zinc blende AlN with Sr on 16.7% of the cation sites and Ge on 16.7% of the cation sites, stress-free, one quasi-random Al32Sr8Ge8N48 cell by HSE06 on r2SCAN+rVV10 geometries (remark: this method missed its lab check) => theoretical Eg (counting any defect levels) 2.5 eV
tetragonal (P42/nmc) Hf0.25Zr0.75O2 with Sc on 12.5% of the cation sites and compensating vacancies on 3.12% of the O sites, stress-free, one quasi-random Zr21Hf7Sc4O62 cell by DFT-r2SCAN (remark: not checked against measurements) => theoretical Eg (counting any defect levels) 4.5 eV
holmium-doped Hf₀.₅Zr₀.₅O₂ in the polar Pca2_1 phase, Ho on 12.5% of cation sites with compensating V_O on 3.12% of O sites, relaxed lattice parameters and positions (zero stress), one Hf₁₄Zr₁₄Ho₄O₆₂ SQS, no configurational averaging by DFT (LDA) (remark: not checked against measurements; 4f levels left out) => theoretical Eg (counting any defect levels) 3.7 eV
AlN with dual cation substitution by Ca (8.33%) and Hf (8.33%) in the layered-hexagonal (h-BN-type) phase, layers held planar, εxx = εyy = +3% referred to the wurtzite phase's (0001) plane, one SQS realization, Al₄₀Ca₄Hf₄N₄₈ by HSE06 on r2SCAN+rVV10 geometries (remark: this method missed its lab check) => theoretical Eg (counting any defect levels) 3.0 eV